Simulation summary

Q: What does r²SCAN give for Ag2CdSnSe4 [Aem2]?
A: The calculated density is 5.578 g/cc, the ⟨d_NN⟩ is 2.570 Å, the a is 8.586 Å, the lattice constant b is 8.692 Å and the c-axis lattice parameter is 12.17 Å.
In experiments on Ag2CdSnSe4 (orthorhombic, Cmc21), the density is 5.821 g/cm³ (calculated from X-ray cell).

Task: estimate the AM05 result for tetragonal GaTiZnZr [I-4m2, tetragonal] (ε_biax = -3.6% in the (001) plane).
Answer: density of electronic states g(E) within roughly 0.2 eV on either side of the Fermi level 0.779 states/eV per atom and mean Fermi speed 3.773 10⁵ m/s

Q: What does HSE give for hexagonal AsCsNaRb [P6_3mc, hexagonal] (under 4 GPa pressure)?
A: The volumetric strain is -18.96 %.

Task: estimate the HSE result for tetragonal Al2B2Mn [P4/mbm, tetragonal] (remark: doubtful).
Answer: cell volume per atom 10.3 Å³ per atom

Q: What does G0W0+BSE give for monoclinic gallium dibromide (GaBr2) [C2/m, monoclinic] (under 6 GPa pressure)?
A: The reflectance at 589 nm is 15.02 % and the n(589 nm) is 2.265.

Task: estimate the mBEEF result for hexagonal As2Sc3Se [P6_3/mmc, hexagonal] (uniaxial strain ∥ [0001]: +3%, transverse dimensions constant).
Answer: theoretical energy band gap 0.00 eV

Task: estimate the GGA-PBEsol result for CdIn2Se4 [P-42m] (on the lattice of MgIn2Se4).
Answer: modulus of rigidity (Hill average) 16.64 GPa, Hill-averaged Young's modulus 43.17 GPa, second-order elastic constant C11 50.90 GPa, second-order elastic constant C12 34.05 GPa and second-order elastic constant C13 27.20 GPa

Q: What does LAK give for tetragonal CoHfRuTi [P4mm, tetragonal]?
A: The density of electronic states g(E) within roughly 0.2 eV on either side of the Fermi level is 0.698 states/eV per atom and the mean Fermi speed is 3.157 10⁵ m/s.